Computed values

We ran DFT (LDA) on titanium phosphide (Fm-3m, No. 225) (fixed ScP cell) and found that its D(E) averaged from about 0.2 eV below to about 0.2 eV above E<sub>F</sub> is 0.923 states/eV per atom and its Fermi-surface average of v<sub>F</sub> is 3.929 10⁵ m/s.
We ran DFT-PBEsol on Hf<sub>5</sub>C<sub>4</sub>O (Immm, No. 71) and found that its D(E) averaged from about 0.2 eV below to about 0.2 eV above E<sub>F</sub> is 0.185 states/eV per atom, its isotropic shear modulus μ (Hill approximation) is 181.5 GPa, its polycrystalline Young's modulus (Hill) is 435.4 GPa, its ν<sub>H</sub> is 0.200, its longitudinal acoustic velocity (polycrystalline average) is 6.080 km/s and its shear sound speed (polycrystalline) is 3.725 km/s.
We ran DFT (LDA) on PtFe<sub>2</sub>Cr (I-4m2, No. 119) (remark: doubtful) and found that its D(E) averaged from about 0.2 eV below to about 0.2 eV above E<sub>F</sub> is 1.034 states/eV per atom, its Fermi-surface average of v<sub>F</sub> is 2.848 10⁵ m/s, its spin polarisation near the Fermi level is -19.08 %, its maximum site-projected spin moment is 1.955 μ_B, its magnetocrystalline anisotropy per atom (positive favours an easy axis over an easy plane) is -0.327 meV/atom and its uniaxial magnetocrystalline anisotropy constant K<sub>u</sub> (positive for easy axis) is -4.510 MJ/m³.
When Zr<sub>2</sub>Ta<sub>3</sub>CN<sub>4</sub> (P3m1, No. 156) is calculated with r2SCAN+SOC, the D(E) averaged from about 0.2 eV below to about 0.2 eV above E<sub>F</sub> is 0.507 states/eV per atom.
We ran rev-vdW-DF2 on AuIrHf (Cmcm, No. 63) and found that its D(E) averaged from about 0.2 eV below to about 0.2 eV above E<sub>F</sub> is 0.453 states/eV per atom.
When Hf<sub>5</sub>Mg (P-62m, No. 189) is calculated with DFT-r2SCAN, the D(E) averaged from about 0.2 eV below to about 0.2 eV above E<sub>F</sub> is 0.775 states/eV per atom.
We ran LAK on CuSr (I4/mmm, No. 139) and found that its D(E) averaged from about 0.2 eV below to about 0.2 eV above E<sub>F</sub> is 0.447 states/eV per atom.
We ran DFT-r2SCAN on Zn<sub>2</sub>Ir<sub>3</sub> (R-3m, No. 166) and found that its D(E) averaged from about 0.2 eV below to about 0.2 eV above E<sub>F</sub> is 0.570 states/eV per atom.
When Al<sub>2</sub>Co<sub>4</sub>MnCr (P4/mmm, No. 123) is calculated with DFT-PBEsol, the D(E) averaged from about 0.2 eV below to about 0.2 eV above E<sub>F</sub> is 0.837 states/eV per atom, the spin polarisation near the Fermi level is 97.86 %, the maximum site-projected spin moment is 2.747 μ_B, the magnetocrystalline anisotropy per atom (positive favours an easy axis over an easy plane) is 0.028 meV/atom, the uniaxial magnetocrystalline anisotropy constant K<sub>u</sub> (positive for easy axis) is 0.403 MJ/m³ and the orbital contribution to the magnetic moment of the most magnetic element is 0.012 μ_B.
We ran v2-sregTM on Ni<sub>2</sub>PtCoFe<sub>2</sub> (P4mm, No. 99) and found that its D(E) averaged from about 0.2 eV below to about 0.2 eV above E<sub>F</sub> is 0.871 states/eV per atom, its spin polarisation near the Fermi level is -62.54 % and its maximum site-projected spin moment is 2.753 μ_B.
When Al<sub>5</sub>Au<sub>4</sub> (P-1, No. 2) is calculated with DFT-PBEsol, the D(E) averaged from about 0.2 eV below to about 0.2 eV above E<sub>F</sub> is 0.260 states/eV per atom.
When Mo2VSi2 (P4/mbm) is calculated with DFT-r2SCAN, the D(E) averaged from about 0.2 eV below to about 0.2 eV above E<sub>F</sub> is 0.734 states/eV per atom.
We ran DFT-PBEsol on Al<sub>5</sub>Ir<sub>4</sub> (P-1, No. 2) (fixed Ag<sub>4</sub>Al<sub>5</sub> cell) and found that its D(E) averaged from about 0.2 eV below to about 0.2 eV above E<sub>F</sub> is 0.718 states/eV per atom.
When Ca2NiN2 (C2/m) (-1% uniaxial strain along [010]) is calculated with DFT-PBEsol, the D(E) averaged from about 0.2 eV below to about 0.2 eV above E<sub>F</sub> is 0.409 states/eV per atom, the total energy per atom referenced to zero strain is 0.834 meV/atom and the σ<sub>uniaxial</sub> (tensile > 0) is -1.777 GPa.
We ran DFT-HSE06 on AlNi<sub>4</sub>W (F-43m, No. 216) (fixed WMn<sub>4</sub>Al cell) and found that its D(E) averaged from about 0.2 eV below to about 0.2 eV above E<sub>F</sub> is 0.584 states/eV per atom and its spin polarisation near the Fermi level is -24.16 %.
We ran LAK on Sc<sub>2</sub>Rb<sub>2</sub>Sb<sub>2</sub>S (I4/mmm, No. 139) and found that its D(E) averaged from about 0.2 eV below to about 0.2 eV above E<sub>F</sub> is 0.175 states/eV per atom.
When Hg<sub>6</sub>Pd (R-3m, No. 166) (fixed PdAu<sub>6</sub> cell) is calculated with DFT-PBEsol, the D(E) averaged from about 0.2 eV below to about 0.2 eV above E<sub>F</sub> is 0.344 states/eV per atom.
We ran BLYP on GaCoGe (P4/nmm, No. 129) (ε<sub>biax</sub> = +2.4% in the (001) plane) and found that its D(E) averaged from about 0.2 eV below to about 0.2 eV above E<sub>F</sub> is 0.428 states/eV per atom, its spin polarisation near the Fermi level is 8.03 % and its maximum site-projected spin moment is 0.569 μ_B.
We ran vdW-DF-C09 on Y2CrPt3Si4 (P-4m2) and found that its D(E) averaged from about 0.2 eV below to about 0.2 eV above E<sub>F</sub> is 0.394 states/eV per atom, its spin polarisation near the Fermi level is -0.66 % and its maximum site-projected spin moment is 2.458 μ_B.
When IrNiGe<sub>2</sub> (P2<sub>1</sub>/m, No. 11) is calculated with HISS+SOC, the D(E) averaged from about 0.2 eV below to about 0.2 eV above E<sub>F</sub> is 0.225 states/eV per atom.
We ran r2SCAN-L on Au<sub>3</sub>Co<sub>2</sub>Ti<sub>3</sub> (P-62m, No. 189) (sheared by +2.25% between the [11-20] and [0001] axes) and found that its D(E) averaged from about 0.2 eV below to about 0.2 eV above E<sub>F</sub> is 0.735 states/eV per atom.
When WNbB<sub>2</sub> (Amm2, No. 38) is calculated with AM05, the D(E) averaged from about 0.2 eV below to about 0.2 eV above E<sub>F</sub> is 0.366 states/eV per atom and the Fermi-surface average of v<sub>F</sub> is 5.979 10⁵ m/s.
We ran DFT (LDA) on Y<sub>6</sub>C<sub>2</sub>N (C2/m, No. 12) (ε<sub>biax</sub> = +3% in the (010) plane) and found that its D(E) averaged from about 0.2 eV below to about 0.2 eV above E<sub>F</sub> is 0.940 states/eV per atom.
When In<sub>2</sub>Ta<sub>3</sub>Hf<sub>3</sub> (I4mm, No. 107) is calculated with SOGGA, the D(E) averaged from about 0.2 eV below to about 0.2 eV above E<sub>F</sub> is 0.720 states/eV per atom.
We ran vdW-DF2 on Pd<sub>3</sub>V<sub>4</sub>Ti<sub>2</sub> (Fmm2, No. 42) (sheared by +3% between the [010] and [001] axes) and found that its D(E) averaged from about 0.2 eV below to about 0.2 eV above E<sub>F</sub> is 1.554 states/eV per atom, its total energy per atom referenced to zero strain is 3.034 meV/atom and its tangential stress is 2.007 GPa.
When Pd<sub>4</sub>GeSi (P4/mmm, No. 123) is calculated with WC, the D(E) averaged from about 0.2 eV below to about 0.2 eV above E<sub>F</sub> is 0.333 states/eV per atom.
When hcp ruthenium is calculated with WC, the D(E) averaged from about 0.2 eV below to about 0.2 eV above E<sub>F</sub> is 0.765 states/eV per atom and the Fermi-surface average of v<sub>F</sub> is 6.999 10⁵ m/s.
When AgNiTi<sub>4</sub> (P4/mmm, No. 123) (ε<sub>biax</sub> = +2% in the (110) plane) is calculated with OFR2, the D(E) averaged from about 0.2 eV below to about 0.2 eV above E<sub>F</sub> is 0.743 states/eV per atom.
When La2RhNiB2N2 (P-4m2) is calculated with DFT-r2SCAN, the D(E) averaged from about 0.2 eV below to about 0.2 eV above E<sub>F</sub> is 0.282 states/eV per atom, the isotropic shear modulus μ (Hill approximation) is 76.18 GPa, the polycrystalline Young's modulus (Hill) is 198.6 GPa, the elastic tensor component C<sub>11</sub> is 245.1 GPa, the elastic tensor component C<sub>12</sub> is 127.1 GPa and the elastic tensor component C<sub>13</sub> is 124.5 GPa.
We ran AM05 on Pt<sub>2</sub>Cr (Immm, No. 71) (remark: not the ground state; doubtful) and found that its D(E) averaged from about 0.2 eV below to about 0.2 eV above E<sub>F</sub> is 0.865 states/eV per atom and its Fermi-surface average of v<sub>F</sub> is 3.640 10⁵ m/s.
When Al<sub>3</sub>Ni<sub>4</sub>MgCa<sub>2</sub> (P-4m2, No. 115) (uniaxial ε_[001] = +1.6%, ε<sub>⊥</sub> = 0) is calculated with SCAN (remark: doubtful), the D(E) averaged from about 0.2 eV below to about 0.2 eV above E<sub>F</sub> is 0.576 states/eV per atom.
When CuTa (P4/mmm, No. 123) is calculated with DFT (LDA), the D(E) averaged from about 0.2 eV below to about 0.2 eV above E<sub>F</sub> is 0.856 states/eV per atom and the Fermi-surface average of v<sub>F</sub> is 4.925 10⁵ m/s.